1. wurtzite GaN with Er on 33.3% of the cation sites, stress-free, one quasi-random Ga32Er16N48 cell, uniform polarization reversal through the layered hexagonal structure: r2SCAN meta-GGA (remark: not checked against measurements) activation barrier for ferroelectric switching 258.0 meV per formula unit, energy of the switched state relative to the initial state, with the dopant sites unchanged 1.3 meV per formula unit, Ps = ΔP/2 along the c axis 108.4 μC/cm²
2. Gd-substituted polar orthorhombic ZrO₂ with Gd on 6.25% of cation sites and 1.56% of the O sites vacant to compensate it, (001) film under +2% biaxial strain, one quasirandom Zr₃₀Gd₂O₆₃ supercell, lowest of the unconstrained polarization-reversal paths found, 32 f.u. reversed: DFT-LDA (remark: not checked against measurements; the path passes a structure below both polar states) activation barrier for ferroelectric switching 13.3 meV per formula unit
3. polar orthorhombic (Pca21) HfO2 with Sr on 3.12% of the cation sites and compensating vacancies on 1.56% of the O sites, (001) film at +1% biaxial strain, one quasi-random Hf31SrO63 cell, lowest unconstrained path found for polarization reversal in 32 formula units: r2SCAN meta-GGA (remark: not checked against measurements) activation barrier for ferroelectric switching 20.8 meV per formula unit
4. Ca-substituted polar orthorhombic Hf₀.₅Zr₀.₅O₂ with Ca on 3.12% of cation sites and 1.56% of the O sites vacant to compensate it, biaxially strained (+3%) (111) film, single Zr₁₆Hf₁₅CaO₆₃ SQS, coherent polarization reversal by exchange of the polar and nonpolar spacer layers: HSE06 on r2SCAN+rVV10 geometries (remark: not checked against measurements; may be too low, as this method's own top may lie elsewhere) activation barrier for ferroelectric switching 19.2 meV per formula unit
5. hexagonal wurtzite GaN with a cation-site Be fraction of 4.17% and an anion-site O fraction of 4.17%, zero stress, one Ga₄₆Be₂N₄₆O₂ SQS supercell, coherent switching path through the planar layered-hexagonal structure: DFT (PBEsol) (remark: not checked against measurements) activation barrier for ferroelectric switching 443.5 meV per formula unit, energy of the switched state relative to the initial state, with the dopant sites unchanged 0.9 meV per formula unit, Ps = ΔP/2 along the c axis 132.9 μC/cm²
6. wurtzite AlN with In on 8.33% of the cation sites, stress-free, one quasi-random Al44In4N48 cell, uniform polarization reversal through the layered hexagonal structure: r2SCAN+rVV10 (remark: not checked against measurements) activation barrier for ferroelectric switching 266.4 meV per formula unit, energy of the switched state relative to the initial state, with the dopant sites unchanged 0.1 meV per formula unit, Ps = ΔP/2 along the c axis 132.5 μC/cm²
7. polar orthorhombic (Pca21) HfO2 with Ca on 3.12% of the cation sites and compensating vacancies on 1.56% of the O sites, (001) film at +3% biaxial strain, one quasi-random Hf31CaO63 cell, uniform polarization reversal with the polar and spacer layers swapping roles: r2SCAN+rVV10 (remark: not checked against measurements; the path passes a structure below both polar states) activation barrier for ferroelectric switching 6.5 meV per formula unit
8. polar orthorhombic (Pca21) HfO₂ with Lu on 3.12% of the cation sites and Nb on 3.12% of the cation sites, stress-free cell, one SQS of composition Hf₃₀LuNbO₆₄, uniform +P to -P reversal, polar ↔ spacer layers: r2SCAN meta-GGA (remark: not checked against measurements; another path to the same state is lower) activation barrier for ferroelectric switching 60.4 meV per formula unit
9. polar orthorhombic (Pca21) ZrO₂ with Al on 12.5% of the cation sites and Nb on 12.5% of the cation sites, fully relaxed, one Zr₂₄Al₄Nb₄O₆₄ SQS, lowest unconstrained polarization switching pathway found for 32 f.u.: r2SCAN meta-GGA (remark: not checked against measurements) activation barrier for ferroelectric switching 4.3 meV per formula unit
10. polar orthorhombic HfO₂ (S.G. 29, Pca21), 1.56% O site vacancies, uncompensated, (001) film at +2% biaxial strain, Hf32O63 cell, uniform polarization reversal with the polar and spacer layers swapping roles: DFT (PBEsol) (remark: not checked against measurements) activation barrier for ferroelectric switching 28.4 meV per formula unit, energy of the switched state relative to the initial state, with the dopant sites unchanged 9.3 meV per formula unit, Ps = ΔP/2 along the c axis 47.9 μC/cm²
11. La-substituted polar orthorhombic Hf₀.₅Zr₀.₅O₂ with La on 6.25% of cation sites and 1.56% of the O sites vacant to compensate it, Hf₁₅Zr₁₅La₂O₆₃ SQS (one configuration), (001) film strained biaxially by -1%, collective polarization reversal, anions crossing the cation planes, Pbcm-mediated: DFT (PBEsol) (remark: not checked against measurements) activation barrier for ferroelectric switching 137.3 meV per formula unit, energy of the switched state relative to the initial state, with the dopant sites unchanged 4.4 meV per formula unit, Ps = ΔP/2 along the c axis 65.3 μC/cm²
12. polar orthorhombic (Pca21) Hf0.5Zr0.5O2 with Ti on 6.25% of the cation sites, (111) film at 0% biaxial strain, one quasi-random Hf15Zr15Ti2O64 cell, uniform polarization reversal with the polar and spacer layers swapping roles: HSE06 on r2SCAN+rVV10 geometries (remark: not checked against measurements; may be too low, as this method's own top may lie elsewhere; another path to the same state is lower) activation barrier for ferroelectric switching 37.5 meV per formula unit
13. wz-GaN:Ca,Ge with 8.33% Ca and 8.33% Ge as percentages of all cation sites, fully relaxed, one Ga₄₀Ca₄Ge₄N₄₈ SQS, lowest unconstrained polarization switching pathway found for 48 f.u.: r2SCAN+rVV10 (remark: not checked against measurements) activation barrier for ferroelectric switching 95.3 meV per formula unit
14. polar orthorhombic (Pca21) Hf₀.₅Zr₀.₅O₂ with La on 12.5% of the cation sites and Nb on 12.5% of the cation sites, zero stress, single Hf₁₂Zr₁₂La₄Nb₄O₆₄ SQS, homogeneous polarization switching via Pbcm, O ions crossing the cation planes: r2SCAN+rVV10 (remark: not checked against measurements) activation barrier for ferroelectric switching 108.9 meV per formula unit, energy of the switched state relative to the initial state, with the dopant sites unchanged 4.0 meV per formula unit, Ps = ΔP/2 along the c axis 68.7 μC/cm²
15. wz-AlN with a cation-site Gd concentration of 4.17%, zero stress, one Al₄₆Gd₂N₄₈ SQS supercell, coherent switching path through the planar layered-hexagonal structure: DFT-LDA (remark: not checked against measurements) activation barrier for ferroelectric switching 197.4 meV per formula unit, energy of the switched state relative to the initial state, with the dopant sites unchanged 0.0 meV per formula unit
16. wz-AlN with a cation-site Gd concentration of 8.33%, fully relaxed, one Al₄₄Gd₄N₄₈ SQS, lowest unconstrained polarization switching pathway found for 48 f.u.: HSE06 on r2SCAN+rVV10 geometries (remark: not checked against measurements) activation barrier for ferroelectric switching 67.7 meV per formula unit